- YPdAu2 [Pmmn], (010) surface, ending in half a plane of Au over YPd: DFT (r2SCAN) workfunction 4.27 eV
- ordered HgTe0.2Se0.8 [P3m1], (10-11) slab, outermost layer Se, subsurface Hg and Se: r2SCAN+rVV10 workfunction 5.72 eV
- PdNiFe2 [P4/mmm], (111) slab, outermost layer PdNiFe2, subsurface PdNiFe2: DFT (r2SCAN) workfunction 4.76 eV
- Mg2B [P-3m1], (10-10) surface, ending in MgB over MgB: DFT (r2SCAN) workfunction 3.81 eV
- Al8Fe4La [I4/mmm], (101) slab, outermost layer Al, subsurface Al and Fe2Al2: DFT (r2SCAN) workfunction 4.34 eV
- Ti5B6 [Cmmm], (021) slab, outermost layer a half layer of Ti, subsurface Ti, Ti and B: DFT (r2SCAN) workfunction 3.16 eV
- Hf3CN2 [Immm], (010) slab, outermost layer Hf3CN2, subsurface Hf3CN2: DFT (r2SCAN) workfunction 2.36 eV
- Zr8Sn [I4/mmm], (101) surface, ending in half a plane of Zr over 3 Zr: DFT (r2SCAN) workfunction 3.64 eV